Computed values

compound & symmetry & system & method & remark & WF [eV] & experiment \\
\hline
Mg$_3$Y$_3$IrPt$_2$ & P-62m, no. 189 & (10-10) surface plane, thickness t = 18.9 Å & DFT-HSE06 & - & 3.1 & - \\
Zr$_2$Sn & P6$_3$/mmc, no. 194 & (10-10) surface plane, thickness t = 8.7 Å & DFT-r2SCAN & - & 4.0 & - \\
Na$_2$Fe$_2$OSe$_2$ & I4/mmm, no. 139 & (1 0 0) surface plane, thickness t = 6.0 Å & DFT-PBEsol & - & 3.4 & - \\
TaPd & P4/mmm, no. 123 & (1 0 1) surface plane, thickness t = 11.5 Å & DFT-r2SCAN & - & 4.7 & - \\
Au (gold) & R-3m, no. 166 & (0001) surface plane, thickness t = 7.1 Å & DFT-HSE06 & doubtful & 5.3 & Au (Fm-3m): work function = 5.1 eV (approximate) \\
Nb$_3$VGa$_2$C$_2$ & P3m1, no. 156 & (11-20) surface plane, thickness t = 7.7 Å & DFT-HSE06 & - & 3.5 & - \\
Ni$_3$C (nickel carbide) & P6$_3$22, no. 182 & (11-20) surface plane, thickness t = 6.8 Å & HISS & - & 4.7 & - \\
TiPd$_7$Cu$_4$ & P-3m1, no. 164 & (10-10) surface plane, thickness t = 11.1 Å & DFT-PBEsol & doubtful: the cell's symmetry or starting geometry may have kept it from a lower structure & 4.9 & - \\
Zr$_2$MnRh & P4/mmm, no. 123 & (1 1 0) surface plane, thickness t = 9.0 Å & DFT-PBEsol & - & 4.1 & - \\
Ta5Mn4Fe & P4/mmm & (110) surface, 4.3 Å film & DFT-PBEsol & - & 4.5 & - \\
Pt$_2$Ni$_3$ & I4/mmm, no. 139 & (1 0 1) surface plane, thickness t = 5.3 Å & DFT-r2SCAN & - & 5.0 & - \\
Ti$_7$Ni$_6$ & R-3m, no. 166 & (10-11) surface plane, thickness t = 12.3 Å & HISS & - & 3.9 & - \\
Ta6Nb & R-3 & (10-10) surface, 10.6 Å film & DFT-r2SCAN & - & 4.4 & - \\
Y3GeC & Cmcm & (100) surface, 5.5 Å film & DFT-PBEsol & doubtful: the cells may differ in a second way, such as a distortion that only some of them made, so their differences needn't come from the stated change & 2.7 & - \\
VAu$_3$ & P6$_3$/mmc, no. 194 & (0001) surface plane, thickness t = 9.2 Å & MS-PBEl & not the ground state & 4.6 & - \\
Mg$_3$La & - & (0001)-cut slab, thickness ≈ 8 Å, Sc substituted for the outermost La & DFT-r2SCAN & - & 3.7 & - \\